Simulation summary

ZrB12 (space group Fm-3m), (0 0 1) slab, 3.7 Å thin film; HSE06 (remark: doubtful: it includes the strain energy of another functional's geometry); γ_surf: 4.1 J/m^2
MnAuAg (space group I4mm), (1 1 0) slab, 11.7 Å thin film; r2SCAN (remark: doubtful: it includes the strain energy of another functional's geometry); γ_surf: 1.0 J/m^2
CaSc2In3 (space group P4/mmm), (1 0 1) slab, 13.6 Å thin film; r2SCAN+D3(BJ)-ATM (remark: doubtful: it includes the strain energy of another functional's geometry); γ_surf: 1.2 J/m^2
FeCo4Ni (space group P3m1), (11-20) slab, 4.9 Å thin film; HSE06 (remark: doubtful: it includes the strain energy of another functional's geometry); γ_surf: 1.5 J/m^2
RbZnI3 (space group C2/m), (001) surface, 5.8 Å film; r2SCAN; γ_surf: 0.1 J/m^2
KGaH2 (space group Cmcm), (0 0 1) slab, 13.5 Å thin film; PET-OMat-S (machine-learned potential); γ_surf: 0.5 J/m^2
CdSnZnO3 (space group P21/m), (010) surface, 4.4 Å film; r2SCAN; γ_surf: 0.6 J/m^2
Y2Pt2In3 (space group C2/m), (0 0 1) slab, 13.6 Å thin film; HSE06 (remark: doubtful: it includes the strain energy of another functional's geometry); γ_surf: 1.1 J/m^2
MgAgCu (space group P4/nmm), (100) surface, 7.6 Å film; HSE06 (remark: doubtful: it includes the strain energy of another functional's geometry); γ_surf: 1.1 J/m^2
ordered Mg0.4Zn0.6S (space group I-4m2), (1 0 0) slab, 5.8 Å thin film; r2SCAN; γ_surf: 0.6 J/m^2
Pd3In (space group Pm-3m), (311) surface, 3.6 Å film; PET-OMat-S (machine-learned potential); γ_surf: 1.3 J/m^2
Hf2Nb2Zn (space group I4/mmm), (110) surface, 4.7 Å film; PBEsol; γ_surf: 2.0 J/m^2
HfNb3C2N2 (space group Cm), (0 1 0) slab, 4.6 Å thin film; r2SCAN; γ_surf: 3.0 J/m^2
KTlCu2Cl4 (space group I222), (0 1 0) slab, 11.0 Å thin film; WC (remark: doubtful: it includes the strain energy of another functional's geometry); γ_surf: 0.2 J/m^2
BiAlTe3 (space group P21/m), (0 0 1) slab, 21.4 Å thin film; r2SCAN; γ_surf: 0.3 J/m^2
LaYNiCu (space group Amm2), (1 1 0) slab, 8.5 Å thin film; PET-OMat-S (machine-learned potential); γ_surf: 0.8 J/m^2
Ni3Fe (space group P63/mmc), (0001) slab, 4.0 Å thin film; PBEsol; γ_surf: 2.3 J/m^2
Ba2SrMg (space group P4mm), (110) surface, 15.0 Å film; PBEsol; γ_surf: 0.4 J/m^2
TiAgIn (space group C2/m), (1 0 0) slab, 14.3 Å thin film; BEEF-vdW (remark: doubtful: it includes the strain energy of another functional's geometry); γ_surf: 1.2 J/m^2
ordered Cd0.4Zn0.6Se0.4Te0.6 (space group Cm), (0 1 0) slab, 6.4 Å thin film; PET-OMat-S (machine-learned potential); γ_surf: 0.3 J/m^2
RaAg2SnS4 (space group I222), (0 1 0) slab, 10.8 Å thin film; PBEsol; γ_surf: 0.3 J/m^2
ordered PbS0.6Te0.4 (space group R-3m), (0 1 0) slab, 8.7 Å thin film; HSE06 (remark: doubtful: it includes the strain energy of another functional's geometry); γ_surf: 0.2 J/m^2
MnIr3Al2 (space group P-3m1), (10-10) surface, 14.7 Å film; HSE06 (remark: doubtful: it includes the strain energy of another functional's geometry); γ_surf: 2.8 J/m^2
La2PtSn2 (space group C2/m), (0 1 0) slab, 4.6 Å thin film; PBEsol; γ_surf: 1.1 J/m^2